HSE06 run on GaAlIn₂TeSe₃ (space group Cm, No. 8) finished: mean distance from Se to its 2 nearest neighbours = 2.418 Å, mean distance from Te to its 2 nearest neighbours = 2.620 Å
rigid-ion Morse (force field) run on ZnSrO₂ (space group Pnma, No. 62), at 8 GPa (remark: without LO-TO splitting) finished: highest zone-center phonon frequency = 795 cm⁻¹
vdW-DF3-opt2 run on Sc3RuAg2 (space group P4/mmm), +2% uniaxial strain along [001] finished: volume = 18.5 Å³ per atom
MACE-MPA-0 (machine-learned potential) run on AlNaS₂ (space group C2/c, No. 15) finished: lowest optical phonon at the zone centre (negative if imaginary) = 78.26 cm⁻¹